First-principles data

Within LDA, B2 MnPd (remark: not the ground state; doubtful) is found to have a mean Fermi velocity of 4.471 10⁵ m/s.